First-principles data

We ran rev-vdW-DF2 on GeO₂ [Fm3̄m, no. 225] and found that its ΔEf is -1.16 eV per atom. As measured, GeO2 (phase not stated) has a formation enthalpy of -580 kJ/mol (298 K).
We ran PBEsol on PbBa₃O₅ [P4̄3m, no. 215] and found that its atomic volume is 20.8 Å³/atom.
When Sc₂Se₂Te [Immm, no. 71] is calculated with r²SCAN, the mh* (harmonic average over directions) is 0.256 m_0.
We ran PBEsol on Ru₂CrY₂ [Immm, no. 71] and found that its bulk modulus B0 is 134 GPa.